DFT results

Sm4O4Se3 (Amm2)
functional: DFT-r2SCAN
remark: 4f levels left out
mass density: 7.09 g/cm^3
measured: Sm4O4Se3 (phase not stated): density 7.22 g/cm³ (X-ray density)

samarium oxysulfide (P-3m1)
functional: DFT-r2SCAN
remark: 4f levels left out
mass density: 6.83 g/cm^3
measured: density 6.87 g/cm³ (X-ray)

AlWO4 (Cmmm)
functional: r²SCAN+U
mass density: 7.56 g/cm^3
measured: AlWO4 (C2/m): density 7.69 g/cm³ (single crystal)

iron(II) sulfite (R-3)
functional: r²SCAN+U
mass density: 3.67 g/cm^3